Computed values

Ag2AuGaF6 (C2/m) by HSE06 (remark: doubtful: it includes the strain energy of another functional's geometry) => formation enthalpy -1.67 eV/atom
Ba5Hg (C2/m) by AM05 (remark: doubtful: it includes the strain energy of another functional's geometry) => formation enthalpy -0.16 eV/atom